{"compound": "Sc5Pt2Bi", "space_group": "I4/mcm", "method": "DFT (r2SCAN)", "bulk modulus [GPa]": 78}
{"compound": "KCoO2", "space_group": "I-42d, No. 122", "method": "r2SCAN+U", "bulk modulus [GPa]": 62}
{"compound": "Ir4PtBe16Ge3", "space_group": "P-43m, No. 215", "method": "DFT (r2SCAN)", "bulk modulus [GPa]": 189}
{"compound": "Ti2ReCo", "space_group": "Fm-3m, No. 225", "method": "DFT (r2SCAN)", "bulk modulus [GPa]": 200}
{"compound": "Cr2O(SO4)2", "space_group": "C2/c", "method": "r2SCAN+U", "bulk modulus [GPa]": 77}
{"compound": "MgNiO2", "space_group": "R-3m, No. 166", "method": "r2SCAN+U", "bulk modulus [GPa]": 189}
{"compound": "Cr5Si3", "space_group": "F222, No. 22", "method": "DFT (r2SCAN)", "bulk modulus [GPa]": 114}
{"compound": "TiMn2", "space_group": "Fd-3m, No. 227", "system": "NM calculation", "method": "DFT (r2SCAN)", "bulk modulus [GPa]": 236}
{"compound": "PaFe4Ni8", "space_group": "I4/mmm, No. 139", "method": "DFT (r2SCAN)", "bulk modulus [GPa]": 191}
{"compound": "LuFe2CrO6", "space_group": "R3, No. 146", "method": "DFT (r2SCAN)", "bulk modulus [GPa]": 191}
{"compound": "LiCrS2", "space_group": "P6_3mc, No. 186", "method": "DFT (r2SCAN)", "bulk modulus [GPa]": 66}
{"compound": "Nb2CrZnB4", "space_group": "Pmmm", "method": "DFT (r2SCAN)", "bulk modulus [GPa]": 210}